DFT results

rhombohedral Al2CoTi2 (#160)
functional: SevenNet-0 (machine-learned potential)
remark: without LO-TO splitting
top optical phonon: 378 cm-1

rhombohedral VMn3Ag3S8 (#166)
functional: DFT-PBEsol
remark: without LO-TO splitting
top optical phonon: 315 cm-1

trigonal Zn5PbSe4Te2 (#156)
functional: PET-OMat-S (machine-learned potential)
remark: without LO-TO splitting
top optical phonon: 211 cm-1

orthorhombic Cu3Al2Ni (#47)
functional: DFT-HSE06
remark: without LO-TO splitting
top optical phonon: 346 cm-1

Pd2AuIn (P4/mmm)
functional: DFT-PBEsol
remark: without LO-TO splitting
top optical phonon: 187 cm-1

InBr (Cmcm), -3% biaxial strain in the (010) plane
functional: PET-OMAD-S+D3(BJ) (machine-learned potential)
remark: without LO-TO splitting
top optical phonon: 107 cm-1

monoclinic Ni8Pt3Fe (#10)
functional: EAM (force field)
remark: without LO-TO splitting
top optical phonon: 285 cm-1

monoclinic HgMgBa2O4 (#10)
functional: DFT-PBEsol
remark: without LO-TO splitting
top optical phonon: 773 cm-1